Crystal; System; Functional; Remark; Result
CH3 on Al/Ni-terminated NiAl(110) with 7.5 preadsorbed Cl atoms/nm²; A = 0.94 nm²; r2SCAN+rVV10//rev-vdW-DF2; the same calculation in rev-vdW-DF2 missed its lab check on clean surfaces; "adsorption energy (negative values indicate binding) -1.83 eV; adsorption energy difference from the bare surface (positive if weaker) -0.14 eV"
single N atom on β-phase Si3N4(0001) with surface densities of 6.0 nm⁻² NH2 and 6.0 nm⁻² NH; 0.67/nm² coverage; ωB97M-V//r2SCAN+rVV10; "not checked against measurements; at best metastable, as a reacted form is lower in r2SCAN+rVV10; a bond of the surface opens"; "E_ads (negative for stable adsorption) -1.29 eV; adsorption energy using one-half the total energy of free N2 as the zero 3.72 eV"